At the r2SCAN molecular dynamics level, one impact of a neutral 15 eV Ar atom on bare Mo(110) (incident along the normal, on a line that passes 0.87 Å from Mo at the top and 0.84 Å from Mo 2.1 Å below the top, slab at 0 K) (remark: one trajectory, not a mean) shows a greatest depth of the Ar (below the host's highest atom, negative above it) of -1.24 Å, a closest approach of the projectile to any Mo atom of 1.72 Å and a greatest recoil energy of any of the slab's Mo atoms of 5.72 eV. At the r2SCAN molecular dynamics level, one impact of a neutral 75 eV Ar atom on bare silicon (100) with p(2×2) dimer buckling (incident along the normal, aimed at a point 0.1 Å from the highest Si atom, on a line that passes 0.10 Å from Si at the top and 1.82 Å from Si 1.4 Å below the top, slab at 0 K) (remark: one trajectory, not a mean) shows a greatest depth of the Ar (below the host's highest atom, negative above it) of 0.78 Å, a closest approach of the projectile to any Si atom of 1.25 Å and a greatest recoil energy of any of the slab's Si atoms of 65.89 eV.